Calculated properties

Compound & Case & Method & Remark & Result \\
\hline
a-InGaZnO4 model prepared by cooling at 3 K/ps & O atom (bonded to 1 Ga and 3 Zn; 2.79 Å from the defect) at an O vacancy with one H 2.2 Å away (charge -1; as H on metal; the missing O was bonded to 2 Ga and 1 Zn; the metals nearest to the vacant site are Ga at 1.6 Å, Ga at 1.6 Å, Zn at 2.1 Å, Ga at 3.2 Å and Zn at 3.4 Å) & LAK on r2SCAN geometries & such values missed their lab check; a learned potential made the glass; metals trap two of the electrons, and in HSE06 such forms are almost never as stable as charge +1 & ¹⁷O C_Q 2.14 MHz \\
In-Ga-Zn oxide (amorphous, 3:1:1 metal atomic ratio) & O atom (bonded to 2 In, 1 Ga and 1 Zn at 1.94 to 2.27 Å), quenched, defect-free, sample ID 7 & r2SCAN with semicore states & such values missed their lab check; a learned potential made the glass; the sign means little, as η is near 1 & ¹⁷O C_Q 1.99 MHz \\
gallium zinc oxide (amorphous, 1 Ga per 1 Zn) & O atom (bonded to 1 Ga and 2 Zn; to 2 Ga and 1 Zn without the defect; 2.79 Å from the defect) at interstitial H (charge -1; as H on metal; nearest metals Ga at 1.6 Å, Ga at 2.5 Å, Zn at 2.7 Å, Ga at 2.8 Å and Zn at 3.0 Å) & HSE06 on r2SCAN geometries & such values missed their lab check; a learned potential made the glass; usually not the lowest form at this charge; includes a lasting rearrangement of the glass & ¹⁷O C_Q -5.28 MHz \\
In-Ga-Zn oxide (amorphous, 3:2:1 metal atomic ratio) & O atom (bonded to 1 In and 2 Ga; 3.93 Å from the defect) at an O vacancy (charge +2; the missing O was bonded to 1 In and 2 Ga; nearest metals In at 1.9 Å, Ga at 2.2 Å, Ga at 2.7 Å, Ga at 3.4 Å and Ga at 3.5 Å) & HSE06 on r2SCAN geometries & such values missed their lab check; a learned potential made the glass; includes a lasting rearrangement of the glass & ¹⁷O C_Q 4.23 MHz \\
gallium zinc oxide (amorphous, 5 Ga per 1 Zn) & O atom (bonded to 3 Ga; 3.19 Å from the defect) at an O vacancy holding one H (charge -1; as H on metal; the missing O was bonded to 3 Ga; nearest metals Ga at 1.6 Å, Ga at 1.7 Å, Ga at 2.2 Å, Ga at 3.2 Å and Ga at 3.3 Å) & HSE06 on r2SCAN geometries & such values missed their lab check; a learned potential made the glass; metals trap two of the electrons & ¹⁷O C_Q 5.75 MHz \\
In-Ga-Zn oxide (amorphous, 1:4:1 metal atomic ratio) & O atom (bonded to 2 Ga and 1 Zn; to 2 Ga without the defect; 3.93 Å from the defect) at an O vacancy with one H 2.5 Å away (charge +1; as H on metal; the missing O was bonded to 3 Ga; the metals nearest to the vacant site are Ga at 1.8 Å, Ga at 2.2 Å, Ga at 2.3 Å, Zn at 2.8 Å and Ga at 3.1 Å) & LAK on r2SCAN geometries & such values missed their lab check; a learned potential made the glass & ¹⁷O C_Q -4.42 MHz \\
In-Ga-Zn oxide (amorphous, 2:1:2 metal atomic ratio) & O atom (neighbours Ga at 1.89 Å (which has 4 O), In at 2.09 Å (6 O), In at 2.25 Å (6 O); 2.84 Å from the defect) at an O vacancy holding one H (charge -1; as H on metal; the missing O was bonded to 3 In and 1 Zn; nearest metals In at 1.8 Å, In at 2.2 Å, Zn at 2.2 Å, In at 2.3 Å and Zn at 3.7 Å) & r2SCAN & such values missed their lab check; a learned potential made the glass; it may ionize in a larger cell; metals trap two of the electrons, and in HSE06 such forms are almost never as stable as charge +1 & ¹⁷O C_Q 4.55 MHz; quadrupolar asymmetry parameter η_Q 0.12 \\
indium zinc oxide (amorphous, 2 In per 1 Zn) & O atom (bonded to 3 In and 1 Zn at 2.09 to 2.46 Å), quenched, defect-free, sample ID 7 & LAK on r2SCAN geometries & such values missed their lab check; a learned potential made the glass & ¹⁷O C_Q 2.17 MHz \\
amorphous In-Ga-Zn oxide (In:Ga:Zn = 2:3:1) & O atom (bonded to 2 Ga and 1 Zn; 3.17 Å from the defect) at an O vacancy with one H 4.2 Å away (charge -1; as H on metal; the missing O was bonded to 2 In and 2 Ga; the metals nearest to the vacant site are In at 1.6 Å, Zn at 1.8 Å, Ga at 1.9 Å, Ga at 3.1 Å and Ga at 3.6 Å) & LAK on r2SCAN geometries & such values missed their lab check; a learned potential made the glass; it may ionize in a larger cell; metals trap two of the electrons, and in HSE06 such forms are almost never as stable as charge +1 & ¹⁷O C_Q 5.28 MHz \\
indium zinc oxide (amorphous, 1 In per 2 Zn) & O atom (neighbours Zn at 1.96 Å (which has 4 O), In at 2.06 Å (5 O), In at 2.09 Å (6 O); 2.58 Å from the defect) at an O vacancy with two H 4.3 Å away (charge 0; as two H on metals; the missing O was bonded to 4 In; the metals nearest to the vacant site are In at 2.2 Å, In at 2.7 Å, In at 2.7 Å, In at 2.9 Å and Zn at 3.0 Å) & HSE06 on r2SCAN geometries & such values missed their lab check; a learned potential made the glass; includes a lasting rearrangement of the glass; the sign means little, as η is near 1 & ¹⁷O C_Q -3.70 MHz; quadrupolar asymmetry parameter η_Q 0.99 \\
In-Ga-Zn oxide (amorphous, 1:3:6 metal atomic ratio) & O atom (bonded to 1 Ga and 2 Zn; to 1 In, 1 Ga and 2 Zn without the defect; 3.04 Å from the defect) at an O vacancy holding one H (charge -1; as H on metal; the missing O was bonded to 1 In, 1 Ga and 2 Zn; nearest metals Zn at 1.9 Å, Zn at 2.0 Å, Ga at 2.0 Å, In at 2.2 Å and Zn at 2.8 Å) & LAK on r2SCAN geometries & such values missed their lab check; a learned potential made the glass; it may ionize in a larger cell; metals trap two of the electrons, and in HSE06 such forms are almost never as stable as charge +1 & ¹⁷O C_Q 4.69 MHz \\
gallium zinc oxide (amorphous, 1 Ga per 2 Zn) & O atom (bonded to 1 Ga and 3 Zn; to 1 Ga and 2 Zn without the defect; 2.61 Å from the defect) at an O vacancy holding one H (charge -1; as H on metal; the missing O was bonded to 4 Zn; nearest metals Zn at 1.7 Å, Zn at 2.0 Å, Zn at 2.3 Å, Zn at 2.7 Å and Zn at 3.3 Å) & HSE06 on r2SCAN geometries & such values missed their lab check; a learned potential made the glass; it may ionize in a larger cell; metals trap two of the electrons, and in HSE06 such forms are almost never as stable as charge +1; includes a lasting rearrangement of the glass; the sign means little, as η is near 1 & ¹⁷O C_Q 2.73 MHz \\
indium gallium oxide (amorphous, 3 In per 1 Ga) & O atom (neighbours Ga at 1.91 Å (which has 5 O), In at 2.07 Å (5 O), In at 2.17 Å (5 O); 2.17 Å from the defect) at an O vacancy (charge 0; the missing O was bonded to 3 In and 1 Ga; nearest metals In at 1.8 Å, In at 2.0 Å, Ga at 2.1 Å, In at 2.7 Å and Ga at 3.7 Å) & r2SCAN & such values missed their lab check; a learned potential made the glass; it may ionize in a larger cell & ¹⁷O C_Q 6.30 MHz; quadrupolar asymmetry parameter η_Q 0.28 \\
In-Ga-Zn oxide (amorphous, 1:1:2 metal atomic ratio) & O atom (bonded to 1 In, 1 Ga and 1 Zn at 1.82 to 2.12 Å), quenched, defect-free, sample ID 8 & LAK on r2SCAN geometries & such values missed their lab check; a learned potential made the glass & ¹⁷O C_Q 4.93 MHz \\
amorphous Ga2O3 & O atom (bonded to 3 Ga; 2.60 Å from the defect) at an O vacancy (charge +2; the missing O was bonded to 3 Ga; nearest metals Ga at 1.7 Å, Ga at 2.0 Å, Ga at 2.8 Å, Ga at 3.3 Å and Ga at 3.3 Å) & HSE06 on r2SCAN geometries & such values missed their lab check; a learned potential made the glass; includes a lasting rearrangement of the glass & ¹⁷O C_Q 5.68 MHz \\
amorphous In-Ga oxide (In:Ga = 2:1) & O atom (bonded to 4 In; 3.74 Å from the defect) at an O vacancy (charge +2; the missing O was bonded to 2 In and 1 Ga; nearest metals Ga at 1.9 Å, In at 2.5 Å, In at 2.8 Å, In at 3.2 Å and In at 3.6 Å) & HSE06 on r2SCAN geometries & such values missed their lab check; a learned potential made the glass; includes a lasting rearrangement of the glass & ¹⁷O C_Q -2.44 MHz \\
indium zinc oxide (amorphous, 5 In per 1 Zn) & O atom (bonded to 4 In; 1.79 Å from the defect) at an O vacancy (charge +2; the missing O was bonded to 3 In; nearest metals In at 2.1 Å, In at 2.1 Å, In at 2.7 Å, Zn at 3.0 Å and In at 3.8 Å) & r2SCAN & such values missed their lab check; a learned potential made the glass & ¹⁷O C_Q 3.98 MHz; quadrupolar asymmetry parameter η_Q 0.63 \\
indium zinc oxide (amorphous, 1 In per 5 Zn) & O atom (bonded to 4 Zn at 1.95 to 2.11 Å), quenched, defect-free, sample ID 5 & r2SCAN with semicore states & such values missed their lab check; a learned potential made the glass & ¹⁷O C_Q 3.40 MHz \\
In-Ga-Zn oxide (amorphous, 4:1:1 metal atomic ratio) & O atom (bonded to 4 In; 2.66 Å from the defect) at an O vacancy holding two H (charge 0; as two H on metals; the missing O was bonded to 3 In; nearest metals In at 2.1 Å, In at 2.2 Å, In at 2.2 Å, In at 3.0 Å and In at 3.4 Å) & HSE06 on r2SCAN geometries & such values missed their lab check; a learned potential made the glass & ¹⁷O C_Q -1.84 MHz \\
In-Ga-Zn oxide (amorphous, 2:1:3 metal atomic ratio) & O atom (bonded to 2 In and 2 Zn at 1.98 to 2.21 Å), quenched, defect-free, sample ID 6 & r2SCAN with semicore states & such values missed their lab check; a learned potential made the glass & ¹⁷O C_Q 1.20 MHz \\
In-Ga-Zn oxide (amorphous, 1:1:4 metal atomic ratio) & O atom (bonded to 2 In and 2 Zn; 3.49 Å from the defect) at an O vacancy with one H 3.4 Å away (charge -1; as H on metal; the missing O was bonded to 1 Ga and 2 Zn; the metals nearest to the vacant site are Zn at 1.6 Å, Zn at 1.7 Å, Zn at 2.1 Å, Zn at 2.2 Å and Zn at 3.3 Å) & r2SCAN & such values missed their lab check; a learned potential made the glass; it may ionize in a larger cell; metals trap two of the electrons, and in HSE06 such forms are almost never as stable as charge +1; includes a lasting rearrangement of the glass & ¹⁷O C_Q -1.90 MHz; quadrupolar asymmetry parameter η_Q 0.37 \\
gallium zinc oxide (amorphous, 1 Ga per 5 Zn) & O atom (bonded to 1 Ga and 2 Zn; to 1 Ga and 3 Zn without the defect; 3.53 Å from the defect) at an O vacancy (charge 0; the missing O was bonded to 4 Zn; nearest metals Zn at 1.5 Å, Zn at 1.7 Å, Zn at 2.4 Å, Zn at 2.9 Å and Zn at 3.0 Å) & r2SCAN & such values missed their lab check; a learned potential made the glass; includes a lasting rearrangement of the glass & ¹⁷O C_Q 4.71 MHz; quadrupolar asymmetry parameter η_Q 0.53 \\
amorphous In-Ga-Zn oxide (In:Ga:Zn = 1:2:1) & O atom (bonded to 2 Ga and 1 Zn; 2.99 Å from the defect) at interstitial H (charge -1; as H on metal; nearest metals Ga at 1.6 Å, Ga at 2.7 Å, Ga at 2.9 Å, Zn at 3.2 Å and Zn at 3.4 Å) & r2SCAN & such values missed their lab check; a learned potential made the glass; usually not the lowest form at this charge & ¹⁷O C_Q 4.25 MHz; quadrupolar asymmetry parameter η_Q 0.26 \\
amorphous In-Ga oxide (In:Ga = 1:1) & O atom (bonded to 3 In and 1 Ga at 2.01 to 2.29 Å), defect-free, quenched sample 8 & LAK on r2SCAN geometries & such values missed their lab check; a learned potential made the glass & ¹⁷O C_Q -2.49 MHz \\